Relaxed structures from a DFT study of these cases:
- P on Si's site with added H near the interface of SiO2 on Si(001)
- P on Si's site near the interface of SiO2 on Si(001)

They can include metastable forms and reference structures, such as a clean host or a free molecule. Learned potentials proposed many of the starting structures, and made any amorphous part.

A periodic cell (H7O86PSi165, charge +2), relaxed in r2SCAN:
259
Lattice="12.1738 0 0 0 12.1738 0 -0.3008 0.1299 29.8115" pbc="T T T"
O 0.971 8.328 0.007
O 5.971 6.074 0.106
Si 9.359 11.253 0.109
O 3.807 1.389 0.221
Si 2.465 8.952 0.408
Si 2.255 0.928 0.538
O 10.411 10.086 0.479
Si 4.484 5.556 0.643
Si 11.732 7.68 0.633
Si 7.112 10.569 0.625
Si 5.287 1.921 0.699
Si 11.904 3.91 0.731
Si 7.461 6.623 0.667
Si 9.556 3.284 0.888
O 9.878 0.299 1.023
Si 2.317 10.986 1.681
Si 3.517 7.342 1.83
Si 6.109 0.078 1.924
Si 7.199 8.592 1.93
Si 10.903 9.432 1.922
Si 1.108 2.436 1.951
Si 8.41 4.967 2.031
Si 12.098 5.869 1.984
Si 4.818 3.737 2.072
Si 9.655 1.396 2.218
Si 4.167 11.56 3.145
Si 5.323 8.011 3.242
Si 0.508 10.42 3.163
Si 2.913 3.142 3.314
Si 1.76 6.641 3.26
Si 9.034 9.093 3.33
Si 7.797 0.688 3.435
Si 6.64 4.285 3.409
Si 10.242 5.555 3.385
Si 11.574 1.785 3.451
Si 1.116 8.55 4.541
Si 3.536 1.22 4.56
Si 5.985 6.179 4.642
Si 4.743 9.804 4.629
Si 10.866 3.68 4.694
Si 2.355 4.918 4.722
Si 8.432 10.96 4.67
Si 12.114 12.11 4.724
Si 7.194 2.481 4.788
Si 9.642 7.342 4.759
Si 1.77 0.609 6.016
Si 5.319 1.832 6.02
Si 0.511 4.306 6.046
Si 4.191 5.53 6.035
Si 11.512 7.97 6.016
Si 2.92 9.154 5.972
Si 6.583 10.366 6.012
Si 10.249 11.555 6.048
Si 9.053 3.071 6.078
Si 7.79 6.735 6.061
Si 9.651 1.226 7.399
Si 1.129 2.453 7.367
Si 4.759 3.676 7.375
Si 8.414 4.899 7.413
Si 12.089 6.136 7.39
Si 3.555 7.351 7.379
Si 7.189 8.556 7.412
Si 10.865 9.752 7.417
Si 2.345 10.964 7.379
Si 5.97 12.191 7.38
Si 7.802 0.636 8.737
Si 11.479 1.853 8.739
Si 2.943 3.076 8.737
Si 10.258 5.519 8.745
Si 1.74 6.724 8.748
Si 6.577 4.272 8.753
Si 5.374 7.931 8.774
Si 9.028 9.142 8.772
Si 0.517 10.389 8.755
Si 4.156 11.565 8.75
Si -0.093 0.047 10.112
Si 3.549 1.243 10.089
Si 7.195 2.459 10.11
Si 10.879 3.687 10.101
Si 2.358 4.895 10.111
Si 5.971 6.083 10.141
Si 9.617 7.297 10.133
Si 1.11 8.547 10.095
Si 4.766 9.757 10.124
Si 8.414 10.993 10.101
Si 9.025 3.116 11.444
Si 11.46 7.918 11.449
Si 1.731 0.652 11.471
Si 5.364 1.837 11.463
Si 0.551 4.271 11.467
Si 4.149 5.484 11.529
Si 7.801 6.672 11.516
Si 2.93 9.126 11.458
Si 6.593 10.383 11.465
Si 10.242 11.623 11.452
Si 9.619 1.307 12.789
Si -0.055 6.092 12.804
Si 7.165 8.536 12.797
Si 10.796 9.752 12.761
Si 2.325 10.968 12.772
Si 5.984 12.208 12.833
Si 1.173 2.469 12.883
Si 4.782 3.631 12.874
Si 8.423 4.851 12.931
Si 3.521 7.332 12.872
Si 8.966 9.182 14.129
Si 0.492 10.284 14.063
Si 4.143 11.513 14.146
Si 7.815 0.729 14.173
Si 11.438 1.949 14.159
Si 10.34 5.532 14.194
Si 5.36 7.961 14.189
Si 3.01 2.991 14.319
Si 6.559 4.219 14.297
Si 1.702 6.688 14.253
Si 11.786 12.096 15.239
Si 5.942 6.143 15.519
Si 9.677 7.395 15.464
Si 8.327 11.037 15.454
Si 3.72 1.103 15.634
Si 2.504 4.894 15.63
Si 1.026 8.531 15.566
Si 4.768 9.758 15.586
Si 7.166 2.389 15.746
Si 10.892 3.725 15.652
H 0.896 0.373 16.028
Si 7.906 6.579 16.696
Si 2.827 9.277 16.829
Si 6.424 10.914 16.83
Si 10.204 11.388 16.792
Si 8.862 3.546 16.939
P 0.677 4.306 16.892
Si 11.234 8.439 16.89
Si 2.114 0.112 17.014
Si 5.607 1.067 17.069
Si 4.299 5.535 17.084
O 8.257 5.048 17.165
O 10.74 9.934 17.309
O 2.287 10.742 17.369
O 0.448 5.677 17.618
H 4.782 4.281 17.733
H 10.046 0.14 17.94
O 7.835 7.611 17.953
O 0.995 3.297 18.065
O 3.04 8.348 18.167
O 6.889 10.151 18.213
O 1.378 0.754 18.291
O 11.412 7.775 18.371
O 9.196 3.073 18.466
Si 4.14 7.271 18.71
O 10.369 5.41 18.899
Si 11.704 6.286 18.866
Si 7.022 8.667 18.866
O 5.519 8.078 18.975
Si 1.62 2.143 19.081
Si 4.615 1.422 19.246
O 3.219 2.33 19.218
Si 9.641 4.146 19.615
O 4.236 12.099 19.778
O 5.625 2.179 20.242
O 0.393 6.234 20.194
O 3.706 6.704 20.181
O 7.831 8.811 20.244
O 0.783 2.087 20.439
O 8.393 4.7 20.433
O 10.755 3.457 20.512
H 2.124 11.019 20.641
O 6.059 5.729 20.826
O 10.605 0.903 21.117
O 8.011 1.479 21.068
H 2.422 7.883 21.085
O 8.742 11.154 21.113
Si 3.455 11.428 21.081
Si 11.526 2.239 21.212
Si 4.708 6.372 21.448
Si 9.126 0.451 21.647
Si 6.58 2.048 21.554
Si 7.275 4.957 21.558
Si 8.143 9.715 21.56
Si 0.533 6.91 21.675
O 1.683 8.038 21.682
O 4.259 10.158 21.665
O 11.312 7.613 22.053
O 3.362 0.403 22.213
O 6.777 3.535 22.152
O 5.068 7.747 22.194
O 6.748 9.854 22.347
O 4.005 5.273 22.385
O 9.229 9.047 22.523
Si 5.254 9.302 22.607
O 5.885 1.083 22.657
O 11.777 2.678 22.736
O 0.817 5.662 22.655
O 7.785 5.883 22.778
Si 4.359 1.158 23.241
O 3.935 2.709 23.185
O 9.96 4.587 23.21
Si 10.412 8.235 23.238
O 9.045 0.548 23.255
Si 3.885 4.245 23.637
Si 10.989 3.531 23.878
Si 8.955 5.67 23.884
O 9.75 7.05 24.127
Si 1.084 5.308 24.208
O 11.322 9.147 24.22
O 4.977 9.456 24.198
O 2.453 4.483 24.33
O 11.309 0.255 24.452
Si 9.855 0.938 24.597
O 4.26 0.458 24.697
O 5.054 4.523 24.722
O 10.087 2.529 24.758
O -0.102 4.343 24.756
O 1.149 6.68 25.036
O 1.711 12.007 24.961
O 4.813 7.067 25.124
O 8.375 5.12 25.274
Si 5.438 8.523 25.454
O 7.065 8.507 25.585
Si 0.232 12.172 25.602
Si 3.093 0.111 25.775
Si 11.189 9.39 25.832
O 9.063 0.437 25.885
Si 4.95 5.65 25.886
O 9.592 9.441 26.067
O -0.238 10.766 26.292
Si 1.12 7.39 26.49
O 2.266 8.532 26.509
O 0.32 1.335 26.555
O 11.865 8.149 26.641
Si 8.081 9.27 26.604
O 2.916 1.408 26.736
O 3.314 11.015 26.741
Si 7.743 5.083 26.758
O 3.673 5.293 26.785
O 6.286 5.781 26.774
O 7.456 10.752 26.813
O 4.824 8.984 26.882
O 7.434 3.562 27.186
Si 8.274 12.097 27.179
Si 3.329 9.487 27.264
Si 1.558 1.944 27.456
O 1.751 3.564 27.61
O 1.373 6.22 27.6
O 7.264 1.04 27.743
Si 2.47 5.022 27.821
O 8.743 5.866 27.768
O 8.185 8.468 28.002
Si 7.274 2.516 28.398
O 9.321 11.738 28.359
Si 8.743 7.154 28.785
O 1.264 1.226 28.882
O 3.027 9.386 28.854
H -0.163 4.279 29.135
O 5.885 2.606 29.244
H 6.02 10.48 29.196
O 8.553 2.793 29.343
O 3.147 5.159 29.289
O 10.27 7.423 29.325

A periodic cell (H7O86PSi165, charge +1, net moment 1 μB), relaxed in r2SCAN:
259
Lattice="12.1738 0 0 0 12.1738 0 -0.3008 0.1299 29.8115" pbc="T T T"
O 0.968 8.328 0.002
O 5.976 6.067 0.104
Si 9.36 11.247 0.11
O 3.811 1.393 0.217
Si 2.464 8.951 0.392
Si 2.26 0.929 0.529
O 10.409 10.074 0.47
Si 4.487 5.551 0.63
Si 11.728 7.675 0.621
Si 7.113 10.568 0.619
Si 5.292 1.927 0.688
Si 11.9 3.909 0.72
Si 7.465 6.614 0.667
Si 9.553 3.278 0.887
O 9.889 0.287 1.028
Si 2.32 10.985 1.682
Si 3.517 7.339 1.823
Si 6.112 0.079 1.919
Si 1.107 2.438 1.945
Si 7.199 8.59 1.925
Si 10.901 9.429 1.917
Si 8.41 4.96 2.033
Si 12.098 5.866 1.982
Si 4.818 3.737 2.072
Si 9.658 1.391 2.217
Si 4.171 11.561 3.137
Si 5.322 8.009 3.233
Si 0.508 10.418 3.152
Si 2.913 3.14 3.307
Si 1.76 6.642 3.25
Si 9.034 9.091 3.324
Si 7.798 0.687 3.43
Si 11.575 1.788 3.447
Si 6.639 4.281 3.409
Si 10.242 5.555 3.381
Si 1.116 8.552 4.538
Si 3.54 1.219 4.558
Si 5.982 6.176 4.64
Si 4.745 9.803 4.624
Si 10.868 3.681 4.696
Si 2.352 4.915 4.719
Si 8.435 10.96 4.668
Si 12.117 12.11 4.717
Si 7.197 2.477 4.789
Si 9.641 7.343 4.758
Si 1.771 0.609 6.01
Si 5.319 1.834 6.018
Si 0.511 4.309 6.045
Si 4.189 5.528 6.032
Si 11.512 7.974 6.012
Si 2.919 9.16 5.964
Si 6.584 10.367 6.005
Si 10.252 11.561 6.042
Si 9.054 3.075 6.076
Si 7.789 6.734 6.054
Si 9.657 1.232 7.396
Si 1.133 2.453 7.363
Si 4.759 3.675 7.378
Si 8.413 4.903 7.413
Si 12.086 6.14 7.388
Si 3.547 7.355 7.369
Si 7.188 8.556 7.404
Si 10.87 9.76 7.414
Si 2.347 10.968 7.378
Si 5.969 12.192 7.376
Si 7.802 0.644 8.723
Si 11.484 1.858 8.737
Si 2.942 3.077 8.738
Si 10.258 5.523 8.743
Si 1.738 6.727 8.743
Si 4.153 11.575 8.75
Si 6.579 4.274 8.751
Si 5.363 7.942 8.757
Si 9.028 9.143 8.757
Si 0.519 10.399 8.755
Si -0.084 0.058 10.117
Si 3.546 1.248 10.096
Si 7.202 2.459 10.107
Si 10.886 3.692 10.096
Si 2.351 4.897 10.108
Si 5.949 6.097 10.116
Si 9.623 7.307 10.126
Si 1.111 8.551 10.087
Si 4.761 9.763 10.119
Si 8.417 10.997 10.075
Si 9.043 3.097 11.434
Si 6.592 10.414 11.443
Si 10.234 11.616 11.43
Si 1.732 0.669 11.492
Si 5.363 1.857 11.459
Si 0.553 4.272 11.473
Si 4.144 5.495 11.522
Si 7.779 6.692 11.473
Si 11.471 7.925 11.453
Si 2.925 9.128 11.458
Si 5.976 0.055 12.828
Si 9.643 1.279 12.782
Si -0.043 6.1 12.806
Si 7.169 8.567 12.754
Si 10.818 9.768 12.753
Si 2.318 10.964 12.772
Si 1.164 2.488 12.912
Si 4.757 3.645 12.871
Si 8.394 4.865 12.851
Si 3.499 7.328 12.874
Si 10.288 5.526 14.104
Si 5.365 8.006 14.143
Si 8.97 9.202 14.104
Si 0.477 10.334 14.092
Si 4.124 11.553 14.14
Si 7.81 0.755 14.155
Si 11.444 1.869 14.17
Si 3.012 3.021 14.347
Si 6.566 4.231 14.254
Si 1.712 6.66 14.305
Si 6.066 6.213 15.419
Si 9.732 7.405 15.395
Si 8.364 11.07 15.42
Si -0.125 12.157 15.431
Si 10.76 3.693 15.488
Si 1.06 8.555 15.545
Si 3.575 1.093 15.646
Si 4.773 9.789 15.557
Si 7.111 2.398 15.743
Si 2.574 4.912 15.709
H 11.943 4.029 16.31
Si 7.982 6.611 16.652
Si 10.263 11.417 16.735
Si 1.754 0.111 16.82
Si 2.828 9.36 16.837
Si 6.451 10.934 16.779
Si 8.838 3.558 16.876
Si 11.26 8.449 16.855
Si 5.531 1.041 17.001
Si 4.464 5.657 16.983
O 8.275 5.08 17.148
O 10.721 9.928 17.252
O 2.301 10.825 17.336
H 4.93 4.419 17.683
O 0.579 5.724 17.726
H 10.01 0.11 17.914
P 1.847 4.746 17.917
O 7.846 7.644 17.902
O 1.24 0.787 18.211
O 3.076 8.413 18.162
O 6.941 10.191 18.171
O 1.106 3.362 18.331
O 11.361 7.772 18.332
O 9.235 3.084 18.393
Si 4.196 7.328 18.663
Si 7.06 8.71 18.825
O 10.425 5.407 18.931
Si 11.743 6.312 18.867
O 5.553 8.161 18.993
Si 1.627 2.035 19.141
Si 4.666 1.298 19.23
O 3.236 2.107 19.299
Si 9.709 4.106 19.57
O 4.417 11.965 19.82
O 3.766 6.743 20.139
O 5.673 2.116 20.197
O 0.39 6.337 20.23
O 7.88 8.822 20.207
O 8.46 4.629 20.428
O 0.825 1.905 20.532
O 10.805 3.358 20.457
H 2.173 11.028 20.559
O 6.113 5.723 20.775
O 8.045 1.483 21.087
H 2.442 7.924 21.131
O 8.728 11.146 21.131
Si 3.506 11.365 21.054
O 10.618 0.839 21.178
Si 11.556 2.164 21.218
Si 4.749 6.348 21.388
Si 6.594 2.035 21.526
Si 7.316 4.931 21.509
Si 8.134 9.702 21.543
Si 9.126 0.432 21.67
Si 0.543 6.955 21.71
O 4.195 10.05 21.689
O 1.744 8.027 21.788
O 6.765 3.531 22.115
O 11.335 7.687 22.087
O 3.403 0.338 22.195
O 5.11 7.675 22.226
O 4.036 5.226 22.303
O 6.722 9.831 22.303
O 9.193 9.043 22.55
Si 5.25 9.241 22.597
O 5.903 1.089 22.655
O 11.779 2.656 22.739
O 0.766 5.675 22.67
O 7.816 5.858 22.741
Si 4.369 1.135 23.21
O 3.915 2.68 23.163
O 9.992 4.584 23.216
O 9.02 0.522 23.284
Si 10.396 8.255 23.255
Si 3.893 4.228 23.572
Si 11.007 3.512 23.875
Si 8.969 5.662 23.861
O 9.752 7.046 24.13
Si 1.084 5.297 24.198
O 5 9.427 24.195
O 2.473 4.502 24.279
O 11.291 9.17 24.253
O 11.294 0.235 24.469
Si 9.845 0.933 24.602
O 4.259 0.455 24.683
O 5.054 4.511 24.675
O 10.091 2.522 24.76
O -0.075 4.308 24.765
O 1.702 11.999 24.963
O 1.147 6.658 25.05
O 4.805 7.052 25.137
O 8.374 5.115 25.253
Si 5.443 8.502 25.454
O 7.071 8.483 25.608
Si 0.225 12.163 25.608
Si 3.094 12.283 25.756
O 9.057 0.447 25.903
Si 4.944 5.615 25.855
Si 11.186 9.391 25.862
O 9.593 9.433 26.127
O -0.236 10.764 26.324
Si 1.124 7.382 26.49
O 2.268 8.528 26.503
O 0.315 1.331 26.557
Si 8.072 9.262 26.626
O 2.914 1.402 26.728
Si 7.744 5.071 26.732
O 11.873 8.144 26.657
O 3.319 11.014 26.73
O 3.671 5.248 26.762
O 6.273 5.736 26.757
O 7.447 10.746 26.821
O 4.827 8.978 26.881
O 7.463 3.546 27.174
Si 3.332 9.486 27.248
Si 8.266 12.092 27.183
Si 1.558 1.936 27.445
O 1.743 3.555 27.614
O 1.39 6.22 27.611
O 8.73 5.87 27.749
O 7.25 1.027 27.758
Si 2.475 5.009 27.808
O 8.159 8.469 28.032
Si 7.276 2.512 28.391
O 9.316 11.737 28.363
Si 8.736 7.144 28.781
O 3.024 9.389 28.842
O 1.269 1.217 28.875
H -0.167 4.278 29.125
O 5.885 2.62 29.235
H 6.022 10.483 29.19
O 8.55 2.782 29.345
O 3.162 5.146 29.275
O 10.267 7.413 29.315

A periodic cell (H7O86PSi165, charge +1, net moment 1 μB), relaxed in r2SCAN:
259
Lattice="12.1738 0 0 0 12.1738 0 -0.3008 0.1299 29.8115" pbc="T T T"
O 0.961 8.33 0.001
O 5.969 6.076 0.1
Si 9.347 11.245 0.122
O 3.806 1.4 0.222
Si 2.459 8.95 0.389
Si 2.256 0.93 0.534
O 10.386 10.06 0.472
Si 4.483 5.556 0.624
Si 11.722 7.675 0.619
Si 7.098 10.574 0.619
Si 5.291 1.932 0.679
Si 11.888 3.912 0.715
Si 7.46 6.62 0.66
Si 9.542 3.275 0.884
O 9.885 0.272 1.053
Si 2.309 10.986 1.681
Si 3.505 7.34 1.822
Si 6.099 0.086 1.919
Si 1.094 2.443 1.943
Si 7.186 8.594 1.922
Si 10.887 9.427 1.92
Si 8.397 4.961 2.028
Si 12.084 5.867 1.984
Si 4.811 3.742 2.066
Si 9.646 1.394 2.223
Si 0.489 10.428 3.146
Si 4.155 11.571 3.136
Si 1.743 6.65 3.248
Si 5.307 8.015 3.229
Si 2.9 3.151 3.3
Si 9.016 9.098 3.324
Si 7.781 0.698 3.432
Si 11.56 1.801 3.449
Si 6.624 4.292 3.408
Si 10.223 5.562 3.38
Si 1.09 8.563 4.531
Si 3.519 1.229 4.556
Si 5.962 6.186 4.639
Si 4.723 9.81 4.619
Si 10.847 3.691 4.699
Si 2.331 4.923 4.717
Si 8.415 10.969 4.666
Si 12.097 12.12 4.715
Si 7.175 2.487 4.791
Si 9.617 7.349 4.758
Si 1.746 0.626 6.008
Si 5.294 1.846 6.017
Si 0.487 4.325 6.046
Si 4.164 5.542 6.028
Si 11.486 7.987 6.009
Si 2.888 9.178 5.952
Si 6.56 10.379 5.999
Si 10.229 11.575 6.039
Si 9.029 3.088 6.08
Si 7.764 6.748 6.056
Si 9.629 1.242 7.399
Si 1.103 2.467 7.365
Si 4.729 3.687 7.374
Si 8.384 4.917 7.415
Si 12.056 6.155 7.39
Si 3.506 7.374 7.354
Si 7.159 8.574 7.403
Si 10.843 9.774 7.41
Si 2.32 10.983 7.372
Si 5.94 12.199 7.373
Si 7.769 0.649 8.72
Si 11.451 1.878 8.74
Si 2.911 3.096 8.737
Si 6.545 4.29 8.746
Si 10.224 5.546 8.747
Si 1.707 6.747 8.742
Si 5.314 7.973 8.734
Si 0.491 10.419 8.748
Si 4.122 11.59 8.748
Si 8.999 9.166 8.756
Si 12.059 0.074 10.113
Si 3.515 1.265 10.093
Si 7.166 2.466 10.095
Si 10.847 3.714 10.101
Si 2.312 4.914 10.108
Si 5.884 6.127 10.079
Si 9.584 7.335 10.128
Si 1.082 8.575 10.083
Si 4.72 9.779 10.123
Si 8.386 11.011 10.09
Si 8.993 3.118 11.427
Si 7.693 6.741 11.427
Si 11.44 7.962 11.448
Si 10.208 11.648 11.439
Si 1.701 0.687 11.484
Si 5.334 1.872 11.454
Si 0.512 4.297 11.478
Si 4.105 5.517 11.515
Si 2.885 9.146 11.47
Si 6.552 10.424 11.451
Si 5.955 0.073 12.826
Si 9.631 1.321 12.794
Si 8.257 4.907 12.775
Si -0.101 6.133 12.799
Si 7.104 8.575 12.777
Si 10.794 9.8 12.764
Si 2.288 10.993 12.778
Si 1.14 2.504 12.906
Si 4.726 3.665 12.857
Si 3.449 7.334 12.884
Si 10.127 5.587 13.963
Si 7.8 0.772 14.148
Si 8.931 9.22 14.089
Si 0.449 10.386 14.112
Si 4.106 11.573 14.137
Si 11.435 1.918 14.198
Si 5.299 7.996 14.185
Si 2.993 3.043 14.324
Si 6.505 4.255 14.268
Si 1.659 6.666 14.322
Si 10.696 3.833 15.365
Si 9.647 7.401 15.366
Si 8.353 11.082 15.408
Si 5.924 6.185 15.503
Si 1.042 8.593 15.548
Si -0.146 12.204 15.487
Si 3.587 1.125 15.632
Si 4.72 9.812 15.573
Si 7.134 2.423 15.731
Si 2.439 4.867 15.727
H 11.883 4.644 15.769
Si 7.903 6.617 16.657
Si 1.765 0.21 16.838
Si 11.234 8.407 16.811
Si 6.437 10.934 16.751
Si 10.24 11.385 16.76
Si 8.861 3.614 16.867
Si 2.777 9.434 16.887
Si 5.556 1.04 16.99
Si 4.277 5.609 17.062
O 8.253 5.105 17.178
O 10.679 9.876 17.239
P 0.949 4.032 17.37
O 2.262 10.91 17.392
H 4.793 4.402 17.778
O 0.643 5.578 17.779
O 7.841 7.661 17.903
H 9.969 12.211 17.965
O 6.92 10.196 18.147
O 1.33 1.046 18.166
O 3.037 8.483 18.21
O 11.429 7.696 18.258
O 9.265 3.091 18.361
O 1.876 3.611 18.654
Si 4.129 7.358 18.686
Si 7.03 8.72 18.809
Si 11.813 6.261 18.86
O 5.527 8.144 18.942
O 10.48 5.379 18.976
Si 4.872 1.146 19.292
Si 1.87 2.089 19.273
O 3.415 1.811 19.584
Si 9.743 4.072 19.573
O 4.742 11.799 19.892
O 5.908 2.014 20.175
O 0.459 6.4 20.216
O 3.761 6.762 20.172
O 7.834 8.841 20.2
O 10.835 3.277 20.422
O 8.492 4.597 20.427
H 2.346 11.1 20.444
O 0.918 1.939 20.565
O 6.129 5.7 20.74
Si 3.665 11.304 21.039
O 8.734 11.158 21.107
O 10.737 0.773 21.224
O 8.221 1.549 21.197
Si 11.627 2.137 21.223
H 2.448 8.037 21.248
Si 4.774 6.324 21.384
Si 7.34 4.929 21.489
Si 8.125 9.718 21.53
Si 6.727 2.027 21.569
Si 9.23 0.395 21.703
Si 0.555 6.966 21.718
O 4.172 9.916 21.693
O 1.731 8.054 21.889
O 6.79 3.543 22.123
O 11.32 7.662 22.072
O 3.57 0.248 22.207
O 4.065 5.188 22.286
O 5.188 7.616 22.254
O 6.72 9.848 22.308
O 9.191 9.046 22.52
Si 5.277 9.189 22.612
O 6.02 1.097 22.703
O 11.812 2.676 22.732
O 0.767 5.667 22.657
O 7.836 5.87 22.712
O 3.968 2.636 23.142
Si 4.474 1.107 23.226
O 10.002 4.589 23.216
Si 10.389 8.255 23.233
O 9.097 0.399 23.316
Si 3.916 4.186 23.55
Si 8.973 5.668 23.849
Si 11.02 3.514 23.864
O 9.744 7.058 24.125
O 2.479 4.446 24.232
Si 1.107 5.274 24.178
O 11.289 9.174 24.223
O 5.023 9.399 24.206
O 11.37 0.242 24.461
Si 9.906 0.903 24.61
O 4.331 0.459 24.714
O 10.1 2.503 24.723
O 5.059 4.486 24.668
O -0.067 4.309 24.763
O 1.214 6.631 25.036
O 1.769 11.989 24.969
O 4.82 7.031 25.137
O 8.366 5.122 25.237
Si 5.464 8.476 25.466
O 7.093 8.465 25.615
Si 0.287 12.146 25.603
Si 4.947 5.591 25.846
Si 11.21 9.38 25.836
Si 3.155 12.279 25.772
O 9.137 0.439 25.93
O 9.622 9.424 26.129
O -0.192 10.743 26.3
Si 1.154 7.368 26.468
O 2.29 8.523 26.498
O 0.358 1.311 26.554
O 11.897 8.122 26.612
Si 8.097 9.26 26.619
Si 7.749 5.069 26.721
O 3.667 5.225 26.744
O 3.371 11.004 26.742
O 2.956 1.392 26.751
O 6.269 5.712 26.76
O 7.477 10.749 26.796
O 4.849 8.947 26.895
O 7.486 3.542 27.167
Si 8.293 12.091 27.178
Si 3.356 9.473 27.252
Si 1.588 1.923 27.45
O 1.753 3.544 27.618
O 1.399 6.214 27.602
O 7.263 1.026 27.729
O 8.729 5.879 27.737
Si 2.48 5 27.8
O 8.171 8.483 28.036
Si 7.281 2.504 28.376
O 9.315 11.738 28.381
Si 8.736 7.148 28.775
O 3.027 9.38 28.843
O 1.274 1.21 28.878
H -0.177 4.285 29.122
O 5.885 2.607 29.217
H 6.014 10.495 29.184
O 8.546 2.768 29.346
O 3.168 5.147 29.265
O 10.268 7.409 29.311
